Simulation summary

NaLiBe2As2 (sodium lithium beryllium arsenide) (space group P-3m1, No. 164), (11-20)-oriented surface, 7.6 Å thin film; GGA-PBEsol; electron affinity 3.14 eV
Nb4InSiC2 (space group P-6m2, No. 187); r²SCAN; density of states within about 0.4 eV of the Fermi level 0.421 states/eV per atom